Calculated properties

At the ωB97M-V//r2SCAN+rVV10 with a CCSD(T) cluster correction level, the etch step (*CH2)2(*O)SiF + HF(g) → (*CH2)(*O)SiF2 + *CH3 (HF breaking the Si-C back bond; CH2 in place of two of the site's O neighbours) on hydroxylated low-cristobalite SiO₂(101) with 4.9 non-geminal silanols per nm² (surface area of 1.63 nm² per cell) (remark: not checked against measurements) shows an adsorption energy of the unreacted molecule (negative = exothermic) of -0.61 eV and a reaction energy relative to the separated reactants of -0.99 eV.
At the RPBE//r2SCAN+rVV10 level, the reaction PH3(g) → PH2* + H* (dissociative adsorption) at the two atoms of one dimer (bare Ge and bare Ge) on clean Si(001)-2×1, with its top layer of Ge (2.36 nm² cell) (remark: not checked against measurements) shows a precursor-state adsorption energy before reaction (negative = bound) of -0.43 eV and a reaction energy from separated reactants to product of -0.88 eV.
At the HSE06-D3(BJ)//r2SCAN+rVV10 with a CCSD(T) cluster correction level, the etch step (*Si)GeCl3 + HCl(g) → *SiH + GeCl4(g) (HCl breaking the last Ge-Si back bond; once the site has reacted with 2 Cl2; Ge in place of the reacting Si atom) on silicon (100)-(2×1) with a single chlorine on each dimer atom (surface area of 1.18 nm² per cell) (remark: not checked against measurements; includes the strain of a crowded layer) shows an adsorption energy of the unreacted molecule (negative = exothermic) of -0.21 eV, an overall reaction energy, separated reactants to separated products of -2.15 eV, an energy of the adsorbed products relative to the separated reactants, before desorption of -2.49 eV and a desorption energy of the product molecule of 0.34 eV.